{"formula": "Ba4CaMg", "sg": "P4/mmm", "xc": "DFT-r2SCAN", "mean Bader basin volume (Ba) [Å³]": 51.8, "mean Bader basin volume (Ca) [Å³]": 65.5, "mean Bader basin volume (Mg) [Å³]": 55.1}
{"formula": "Ba3Au3Zn8", "sg": "C2/m, #12", "xc": "DFT-r2SCAN", "mean Bader basin volume (Ba) [Å³]": 26.4, "mean Bader basin volume (Au) [Å³]": 28.4, "mean Bader basin volume (Zn) [Å³]": 19.5}
{"formula": "BaHf2CuP4", "sg": "Cmcm", "xc": "DFT-r2SCAN", "mean Bader basin volume (Ba) [Å³]": 24.7, "mean Bader basin volume (Hf) [Å³]": 13.6, "mean Bader basin volume (Cu) [Å³]": 12.5, "mean Bader basin volume (P) [Å³]": 25.6}
{"formula": "Al(NO3)3·6H2O", "sg": "C2/c, #15", "xc": "r2SCAN+rVV10", "mean Bader basin volume (N) [Å³]": 5.9, "mean Bader basin volume (H) [Å³]": 1.5, "mean Bader basin volume (Al) [Å³]": 3.1, "mean Bader basin volume (O) [Å³]": 15.7}
{"formula": "Mg2CuSi", "sg": "Amm2, #38", "xc": "DFT-r2SCAN", "mean Bader basin volume (Mg) [Å³]": 6.5, "mean Bader basin volume (Cu) [Å³]": 25.4, "mean Bader basin volume (Si) [Å³]": 28.9}
{"formula": "La3Ga4Al4", "sg": "Immm, #71", "xc": "DFT-r2SCAN", "mean Bader basin volume (La) [Å³]": 24.0, "mean Bader basin volume (Ga) [Å³]": 28.4, "mean Bader basin volume (Al) [Å³]": 15.3}
{"formula": "BaGaAs2", "sg": "C2/c, #15", "xc": "r2SCAN+rVV10", "mean Bader basin volume (Ba) [Å³]": 29.6, "mean Bader basin volume (Ga) [Å³]": 16.7, "mean Bader basin volume (As) [Å³]": 32.0}
{"formula": "RhSi64", "sg": "P-43m, #215", "xc": "DFT-r2SCAN", "mean Bader basin volume (Rh) [Å³]": 17.8, "mean Bader basin volume (Si) [Å³]": 19.9}
{"formula": "Sr11Ir4O24", "sg": "I41/a, #88", "xc": "DFT-r2SCAN", "mean Bader basin volume (Sr) [Å³]": 16.1, "mean Bader basin volume (Ir) [Å³]": 10.2, "mean Bader basin volume (O) [Å³]": 13.8}
{"formula": "K2CaSnSe4", "sg": "I-42m", "xc": "r2SCAN+rVV10", "mean Bader basin volume (K) [Å³]": 20.6, "mean Bader basin volume (Ca) [Å³]": 15.5, "mean Bader basin volume (Sn) [Å³]": 20.2, "mean Bader basin volume (Se) [Å³]": 38.2}
{"formula": "pseudowollastonite (CaSiO3)", "sg": "C2/c", "xc": "DFT-r2SCAN", "mean Bader basin volume (Ca) [Å³]": 12.0, "mean Bader basin volume (Si) [Å³]": 2.9, "mean Bader basin volume (O) [Å³]": 17.0}
{"formula": "Ba4Zn2Ga3", "sg": "C2/m, #12", "xc": "DFT-r2SCAN", "mean Bader basin volume (Ba) [Å³]": 36.4, "mean Bader basin volume (Zn) [Å³]": 24.1, "mean Bader basin volume (Ga) [Å³]": 29.5}
{"formula": "CaMg3Ni8", "sg": "R3m, #160", "xc": "DFT-r2SCAN", "mean Bader basin volume (Ca) [Å³]": 11.8, "mean Bader basin volume (Mg) [Å³]": 5.8, "mean Bader basin volume (Ni) [Å³]": 16.4}
{"formula": "YBrCl2", "sg": "C2/m, #12", "xc": "r2SCAN+rVV10", "mean Bader basin volume (Y) [Å³]": 14.1, "mean Bader basin volume (Br) [Å³]": 41.1, "mean Bader basin volume (Cl) [Å³]": 34.0}
{"formula": "BiRhTe", "sg": "P21/c", "xc": "DFT-r2SCAN", "mean Bader basin volume (Bi) [Å³]": 26.3, "mean Bader basin volume (Rh) [Å³]": 19.3, "mean Bader basin volume (Te) [Å³]": 28.0}
{"formula": "HfTi2Co4As4", "sg": "Pm, #6", "xc": "DFT-r2SCAN", "mean Bader basin volume (Hf) [Å³]": 13.0, "mean Bader basin volume (Ti) [Å³]": 10.2, "mean Bader basin volume (Co) [Å³]": 12.7, "mean Bader basin volume (As) [Å³]": 19.5}